Calculated properties

r²SCAN run on Be4BC2N (No. 166), (11-26) surface plane finished: surface energy γ = 0.9 J m-2
r²SCAN run on LiNbO3-type FeInO3, (11-20) surface plane finished: surface energy γ = 1.4 J m-2
r2SCAN+rVV10 run on HgZn4Se5 (No. 4), (001) surface plane finished: surface energy γ = 0.4 J m-2
r2SCAN+D4 run on β-tellurium dioxide, (001) surface plane finished: surface energy γ = 0.2 J m-2
PBEsol run on Zr2Nb3Fe7 (P-3m1), (0001) surface finished: surface energy γ = 2.8 J m-2
r²SCAN run on Ba2Sb2Te5 (No. 4), (011) surface plane finished: surface energy γ = 0.3 J m-2
r²SCAN run on sodium yttrium sulfide (NaYS2) (No. 166), (10-17) surface plane finished: surface energy γ = 0.6 J m-2
r²SCAN run on TaNiAs (No. 62), (100) surface plane, no spin finished: surface energy γ = 1.6 J m-2
r2SCAN+rVV10 run on NiF2 (Pbcn), (111) surface finished: surface energy γ = 1.0 J m-2
r2SCAN+rVV10 run on TlH3Br4 (No. 167), (01-11) surface plane finished: surface energy γ = 0.2 J m-2
r²SCAN run on Co3CuN (No. 221), (211) surface plane finished: surface energy γ = 2.1 J m-2
r²SCAN run on SrFe2ScAsO3 (No. 107), (001) surface plane (remark: may be polar) finished: surface energy γ = 1.1 J m-2